Au₂MgY (space group Amm2) by HSE → electronic density of states near the Fermi level (within about 0.2 eV) 0.450 states/eV per atom, average electron speed at the Fermi level 6.029 10⁵ m/s, G_Hill 23.01 GPa, E_Hill 62.73 GPa, energy relative to the P63/mmc phase 105.4 meV atom⁻¹, Voigt-Reuss-Hill Poisson ratio ν_VRH 0.363
BGa₂InSb₄ (space group R3m) by r²SCAN → electronic density of states near the Fermi level (within about 0.2 eV) 0.059 states/eV per atom
AlCu₃ (space group P6₃/mmc), (101̄0) plane strained biaxially by -2.25% by r²SCAN → electronic density of states near the Fermi level (within about 0.2 eV) 0.292 states/eV per atom, half-trace of the in-plane stress tensor (compression negative) -6.163 GPa
TiRu3 (space group Imm2) by LDA → electronic density of states near the Fermi level (within about 0.2 eV) 0.979 states/eV per atom, average electron speed at the Fermi level 3.644 10⁵ m/s
Sn2PSe2 (space group R-3m), +1.6% uniaxial strain along [11-20] by r2SCAN+rVV10 → electronic density of states near the Fermi level (within about 0.2 eV) 0.219 states/eV per atom
AsINi₂ (space group R3m), 1.5 GPa by r2SCAN+rVV10 → electronic density of states near the Fermi level (within about 0.2 eV) 1.036 states/eV per atom, average electron speed at the Fermi level 2.805 10⁵ m/s
MoS₅SeTa₂ (space group Cm) by rVV10 → electronic density of states near the Fermi level (within about 0.2 eV) 0.653 states/eV per atom
Au₂Ba₃P₄ (space group C2/m) by optB88-vdW (remark: doubtful) → electronic density of states near the Fermi level (within about 0.2 eV) 0.354 states/eV per atom
Ba₂GaZn (space group Imm2) by r2SCAN+SOC (remark: doubtful) → electronic density of states near the Fermi level (within about 0.2 eV) 0.688 states/eV per atom
CoCu₄Ti₃ (space group P4mm), keeping the CoNi₃Cu₄ lattice by HSE → electronic density of states near the Fermi level (within about 0.2 eV) 0.451 states/eV per atom
Sr2Zn3Ga4Pb (space group P-4m2), +1.6% uniaxial strain along [110] by MS2 → electronic density of states near the Fermi level (within about 0.2 eV) 0.333 states/eV per atom
RuCuAl4 (space group C2/m), +3% uniaxial strain along [100] by LDA → electronic density of states near the Fermi level (within about 0.2 eV) 0.250 states/eV per atom
La₂Pd₂Tl (space group P4/mbm) by r²SCAN (remark: doubtful) → electronic density of states near the Fermi level (within about 0.2 eV) 0.511 states/eV per atom
AlGa₃NSb₃ (space group R3m), keeping the Ga₃AlNAs₃ lattice by GGA-PBEsol → electronic density of states near the Fermi level (within about 0.2 eV) 0.228 states/eV per atom
body-centered cubic silver, 10 GPa by HSE → electronic density of states near the Fermi level (within about 0.2 eV) 0.239 states/eV per atom, average electron speed at the Fermi level 16.04 10⁵ m/s
Co₂Fe₅Pt (space group R3m), (0001) plane strained biaxially by +1.5% by r²SCAN → electronic density of states near the Fermi level (within about 0.2 eV) 0.569 states/eV per atom, DOS spin polarization near E_F -50.85 %, largest local magnetic moment (spin contribution) 3.106 μB, strain-induced change in total energy 6.624 meV atom⁻¹, half-trace of the in-plane stress tensor (compression negative) 5.651 GPa